DFT results

We ran r²SCAN+rVV10 on the boron interstitial (Bᵢ) in Al₄Sb₃As [No. 215] (alloy with ordered site occupancies) (remark: the spin is unsure; a lower state may be missing) and found that its unpaired-spin count for q = +1 is 0.0, its unpaired-spin count for q = 0 is 1, its unpaired-spin count for q = -1 is 0.0 and its m_loc(B), q = 0, PAW-sphere projection is 0.03 Bohr magnetons. We ran DD-PBE0 on HSE06 geometries on an yttrium-on-lanthanum substitution (Y_La) in hexagonal lanthanum(III) oxide (charge -1, spin 1/2, about Cs symmetry, nucleus: La with 7 O at 2.31 to 2.76 Å, 3.95 Å from the atom with the most spin, mean of 2 alike) (remark: hardly checked against measurements for such a metal; the defect's images may have set the spin's place; the orbital term is left out, and may be large; the isotropic part lacks core polarization) and found that its A_iso(¹³⁹La) is 15.8 MHz and its b(¹³⁹La) (A∥ = a_iso + 2b) is 0.32 MHz.